First-principles data

At the PBE+D3(BJ) level, ordered Zr0.5Ti0.5Se1.5Te0.5 (Pm) shows a density of states within about 0.2 eV of the Fermi energy of 0.299 states/eV per atom.

According to optB86b-vdW, a slab model of the (110) surface of CaAu2Cd (about 7 Å thick) (remark: doubtful) has a density of states within about 0.2 eV of the Fermi energy of 0.426 states/eV per atom.

At the PBE level, ω-Ti shows a density of states within about 0.2 eV of the Fermi energy of 0.969 states/eV per atom and an average band velocity magnitude at EF of 2.118 10⁵ m/s.

According to PBE, a (111) film of Ni (about 10 Å thick, with Au for the outermost Ni) has a density of states within about 0.2 eV of the Fermi energy of 1.198 states/eV per atom, a spin polarization near the Fermi level of -73.82 % and a highest spin magnetic moment among all atomic sites of 0.740 μ_B.

At the PBEsol level, AgCu2AuSn2 (I4mm) shows a density of states within about 0.2 eV of the Fermi energy of 0.314 states/eV per atom.

At the r²SCAN level, the (010) surface of TiMoCo (Ima2) (8.8 Å film) shows a density of states within about 0.2 eV of the Fermi energy of 1.125 states/eV per atom.

According to LDA, the (001) surface of TaSTe (F-43m) (16.0 Å film) has a density of states within about 0.2 eV of the Fermi energy of 0.501 states/eV per atom.

At the RPBE level, the (110) surface of IrO2 (P42/mnm) (16.0 Å film) shows a density of states within about 0.2 eV of the Fermi energy of 0.615 states/eV per atom.

According to PBE, epsilon-Ti2N (P42/mnm) has a density of states within about 0.2 eV of the Fermi energy of 0.500 states/eV per atom.

According to LDA, FeB-type MnB has a density of states within about 0.2 eV of the Fermi energy of 0.441 states/eV per atom, a spin polarization near the Fermi level of 25.96 % and a highest spin magnetic moment among all atomic sites of 1.976 μ_B.

At the rev-vdW-DF2 level, the (110) surface of Ti2CN (P4/mmm) (12.9 Å film) shows a density of states within about 0.2 eV of the Fermi energy of 0.323 states/eV per atom.

At the WC level, the (0001) surface of ordered Sn0.5Ge0.5 (P-6m2) (21.1 Å film, hydrogen-capped) shows a density of states within about 0.2 eV of the Fermi energy of 0.028 states/eV per atom.

At the PBEsol level, ZrTaCN (R3m) shows a density of states within about 0.2 eV of the Fermi energy of 0.305 states/eV per atom and an average band velocity magnitude at EF of 7.397 10⁵ m/s.

According to WC, the (110) surface of fct FePt (3.8 Å film) has a density of states within about 0.2 eV of the Fermi energy of 0.959 states/eV per atom, a spin polarization near the Fermi level of -54.37 % and a highest spin magnetic moment among all atomic sites of 3.075 μ_B.

According to PBE, the (010) surface of TiW (Cmmm) (6.8 Å film) has a density of states within about 0.2 eV of the Fermi energy of 1.603 states/eV per atom.

At the vdW-DF-C09 level, Co2AgCu4 (C2/m) shows a density of states within about 0.2 eV of the Fermi energy of 0.823 states/eV per atom, a spin polarization near the Fermi level of -64.53 % and a highest spin magnetic moment among all atomic sites of 1.610 μ_B.

At the PBE+D3(BJ) level, a sheet of MoSeTe (P21/m) (2 layers) shows a density of states within about 0.2 eV of the Fermi energy of 0.299 states/eV per atom.

At the LDA level, MoSiC2 (P3m1) shows a density of states within about 0.2 eV of the Fermi energy of 0.326 states/eV per atom and an average band velocity magnitude at EF of 3.382 10⁵ m/s.

According to PBE, the (100) surface of Cr3Fe2 (C2/m) (17.1 Å film) (remark: doubtful) has a density of states within about 0.2 eV of the Fermi energy of 1.071 states/eV per atom, a spin polarization near the Fermi level of 13.46 % and a highest spin magnetic moment among all atomic sites of 1.760 μ_B.

At the r2SCAN+rVV10 level, ThBiSe (P4/nmm) shows a density of states within about 0.2 eV of the Fermi energy of 0.414 states/eV per atom.

According to PBEsol, the (001) surface of tetragonal LaC2 (6.5 Å film) has a density of states within about 0.2 eV of the Fermi energy of 0.321 states/eV per atom.

According to PBEsol, a slab model of the (11-20) surface of ordered Hf0.5Zr0.5 (about 8 Å thick, with Mg for the outermost Hf) has a density of states within about 0.2 eV of the Fermi energy of 1.151 states/eV per atom.

According to LDA, EuRh2As2 (I4/mmm) has a density of states within about 0.2 eV of the Fermi energy of 0.903 states/eV per atom, a spin polarization near the Fermi level of 19.93 % and a highest spin magnetic moment among all atomic sites of 6.641 μ_B.

At the PBE level, the (001) surface of rutile RuO2 (4.6 Å film) shows a density of states within about 0.2 eV of the Fermi energy of 0.744 states/eV per atom.